CsK4AuBi2 in #194; r2SCAN+rVV10; ⟨q_Bader⟩(Cs): 0.69 e; ⟨q_Bader⟩(K): 0.72 e; ⟨q_Bader⟩(Au): -0.83 e; ⟨q_Bader⟩(Bi): -1.38 e
Ti4TaMn5 in #123; r²SCAN; ⟨q_Bader⟩(Ti): 1.11 e; ⟨q_Bader⟩(Ta): 0.64 e; ⟨q_Bader⟩(Mn): -1.02 e
C6H8Li2O10S2 in #2; r2SCAN+rVV10; ⟨q_Bader⟩(Li): 0.92 e; ⟨q_Bader⟩(H): 0.51 e; ⟨q_Bader⟩(C): 0.15 e; ⟨q_Bader⟩(O): -1.36 e; ⟨q_Bader⟩(S): 3.40 e
Mg7In2 in #162; r²SCAN; ⟨q_Bader⟩(Mg): 0.51 e; ⟨q_Bader⟩(In): -1.77 e
Tl2CdTiO4 in Pmn21; r2SCAN+rVV10; ⟨q_Bader⟩(Tl): 0.69 e; ⟨q_Bader⟩(Cd): 1.26 e; ⟨q_Bader⟩(Ti): 2.20 e; ⟨q_Bader⟩(O): -1.21 e
AgTiF5 in #71; r²SCAN; ⟨q_Bader⟩(Ag): 0.88 e; ⟨q_Bader⟩(Ti): 2.54 e; ⟨q_Bader⟩(F): -0.68 e
Ga2TeSeS in #9; r2SCAN+rVV10; ⟨q_Bader⟩(Ga): 1.03 e; ⟨q_Bader⟩(Te): -0.41 e; ⟨q_Bader⟩(Se): -0.73 e; ⟨q_Bader⟩(S): -0.91 e
Au(H5O2)(NO3)4·H2O in #15; r2SCAN+rVV10; ⟨q_Bader⟩(Au): 1.33 e; ⟨q_Bader⟩(N): 0.90 e; ⟨q_Bader⟩(H): 0.65 e; ⟨q_Bader⟩(O): -0.63 e
CaMgAu6 in #25; r²SCAN; ⟨q_Bader⟩(Ca): 1.41 e; ⟨q_Bader⟩(Mg): 1.66 e; ⟨q_Bader⟩(Au): -0.51 e
Na2Ni2USe4 in P-1; r²SCAN; ⟨q_Bader⟩(Na): 0.87 e; ⟨q_Bader⟩(Ni): 0.31 e; ⟨q_Bader⟩(U): 1.87 e; ⟨q_Bader⟩(Se): -1.05 e
Ru2RhPt6 in C2/m; r²SCAN; ⟨q_Bader⟩(Ru): 0.35 e; ⟨q_Bader⟩(Rh): 0.10 e; ⟨q_Bader⟩(Pt): -0.13 e
Li4Sc3USe8 in R-3m; r²SCAN; ⟨q_Bader⟩(Li): 0.91 e; ⟨q_Bader⟩(Sc): 1.79 e; ⟨q_Bader⟩(U): 1.86 e; ⟨q_Bader⟩(Se): -1.36 e
Ta3Nb2Pt in #123; r²SCAN; ⟨q_Bader⟩(Ta): 0.42 e; ⟨q_Bader⟩(Nb): 0.17 e; ⟨q_Bader⟩(Pt): -1.60 e
SrCu2GeS4 in #5; r²SCAN; ⟨q_Bader⟩(Sr): 1.58 e; ⟨q_Bader⟩(Cu): 0.47 e; ⟨q_Bader⟩(Ge): 1.39 e; ⟨q_Bader⟩(S): -0.98 e
Ti3CP in #63; r²SCAN; ⟨q_Bader⟩(Ti): 1.34 e; ⟨q_Bader⟩(C): -2.11 e; ⟨q_Bader⟩(P): -1.90 e
NbRuPt in #63; r²SCAN; ⟨q_Bader⟩(Nb): 1.36 e; ⟨q_Bader⟩(Ru): -0.37 e; ⟨q_Bader⟩(Pt): -0.99 e
Ca2Pd3As3 in Immm; r²SCAN; ⟨q_Bader⟩(Ca): 1.46 e; ⟨q_Bader⟩(Pd): -0.43 e; ⟨q_Bader⟩(As): -0.54 e
Ca2PaF11 in Ibam; r²SCAN; ⟨q_Bader⟩(Ca): 1.72 e; ⟨q_Bader⟩(Pa): 3.36 e; ⟨q_Bader⟩(F): -0.62 e
BaZnAs in C2/m; r2SCAN+rVV10; ⟨q_Bader⟩(Ba): 1.30 e; ⟨q_Bader⟩(Zn): 0.06 e; ⟨q_Bader⟩(As): -1.36 e
Mg2Fe3Sn in #166; r²SCAN; ⟨q_Bader⟩(Mg): 1.55 e; ⟨q_Bader⟩(Fe): -0.66 e; ⟨q_Bader⟩(Sn): -1.10 e
Li2PbThBr8 in #2; r2SCAN+rVV10; ⟨q_Bader⟩(Li): 0.90 e; ⟨q_Bader⟩(Pb): 1.22 e; ⟨q_Bader⟩(Th): 2.46 e; ⟨q_Bader⟩(Br): -0.68 e
Ag4RhF7 in #216; r²SCAN; ⟨q_Bader⟩(Ag): 0.77 e; ⟨q_Bader⟩(Rh): 1.69 e; ⟨q_Bader⟩(F): -0.68 e
Hf2Cr3Al in R-3m; r²SCAN; ⟨q_Bader⟩(Hf): 1.04 e; ⟨q_Bader⟩(Cr): -0.61 e; ⟨q_Bader⟩(Al): -0.25 e
Ta5VC6 in #12; r²SCAN; ⟨q_Bader⟩(Ta): 2.04 e; ⟨q_Bader⟩(V): 1.52 e; ⟨q_Bader⟩(C): -1.95 e
CdInF5 in #15; r²SCAN; ⟨q_Bader⟩(Cd): 1.56 e; ⟨q_Bader⟩(In): 2.22 e; ⟨q_Bader⟩(F): -0.76 e
Mg6PdBi2 in P-62m; r²SCAN; ⟨q_Bader⟩(Mg): 1.47 e; ⟨q_Bader⟩(Pd): -4.23 e; ⟨q_Bader⟩(Bi): -2.29 e
BaSrW2O8 in #119; r²SCAN; ⟨q_Bader⟩(Ba): 1.67 e; ⟨q_Bader⟩(Sr): 1.71 e; ⟨q_Bader⟩(W): 2.92 e; ⟨q_Bader⟩(O): -1.15 e
Mg30NiFeO32 in P4/mmm; r2SCAN+U; ⟨q_Bader⟩(Mg): 1.74 e; ⟨q_Bader⟩(Ni): 1.24 e; ⟨q_Bader⟩(Fe): 1.39 e; ⟨q_Bader⟩(O): -1.72 e
Sc5MgAu4 in #123; r²SCAN; ⟨q_Bader⟩(Sc): 1.54 e; ⟨q_Bader⟩(Au): -1.85 e
Y6AuBi2 in #189; r2SCAN+rVV10; ⟨q_Bader⟩(Y): 1.26 e; ⟨q_Bader⟩(Au): -3.21 e; ⟨q_Bader⟩(Bi): -2.18 e
Ba2Au3Sb in #69; r²SCAN; ⟨q_Bader⟩(Ba): 1.38 e; ⟨q_Bader⟩(Au): -0.72 e; ⟨q_Bader⟩(Sb): -0.59 e
TiZnSn in Amm2; r²SCAN; ⟨q_Bader⟩(Ti): 1.08 e; ⟨q_Bader⟩(Zn): -0.34 e; ⟨q_Bader⟩(Sn): -0.74 e